HSE06 predicts that BaLa2ZnO5 (#140) has a theoretical least direct gap of 4.93 eV.